Calculated properties

- t-phase HfO2 (P42/nmc) with 6.25% Lu (cation-site basis) and 1.56% compensating O vacancies (O-site basis), 0% biaxial strain relative to the polar phase's (111) plane, lowest-energy orientation for this phase, one Hf30Lu2O63 SQS cell: r2SCAN+rVV10 (remark: not checked against measurements) shortest edge of the pseudocubic cell 5.064 Å, middle edge of the pseudocubic cell 5.073 Å, longest edge of the pseudocubic cell 5.159 Å